Within r²SCAN on r²SCAN+rVV10 geometries, a surface Cu atom (bonded to 9 Cu, and to In of the adsorbate; level with the adsorbate-free surface's top heavy atom; one of 3 alike) beside reacted InMe3 (split into CH3In (on Cu) and 2 × CH3 (on Cu)) on pristine Cu(111) (coverage 1.14 per nm²) (remark: other products may be lower) is found to have a Bader charge on Cu in the ground state of -0.13 e, a Cu Bader charge (core-hole state, incl. hole charge) of 0.37 e and a spread of initial-state Cu 2p3/2 binding-energy shifts over like sites (maximum minus minimum) of 0.16 eV.